Simulation summary

PBEsol predicts that KSnBi (space group P63mc) has a heat of formation of -0.3 eV per atom. LDA predicts that NiAsS (space group P213) has a heat of formation of -0.5 eV per atom. r2SCAN predicts that ordered Zr0.75Hf0.25N (space group Cmmm) has a heat of formation of -1.9 eV per atom. PET-OMAD-S (machine-learned potential) gives Ca2MgC3N6 (space group C2/m) a heat of formation of -0.9 eV per atom.